First-principles data

* ordered Cd$_{0.5}$Zn$_{0.5}$Te in Cm, n-type conduction: r2SCAN with spin–orbit coupling S at carrier concentration 1e+18 cm⁻³ and T = 900 K -354 uV/K, S at carrier concentration 1e+19 cm⁻³ and T = 900 K -174 uV/K, S at carrier concentration 1e+20 cm⁻³ and T = 900 K -80 uV/K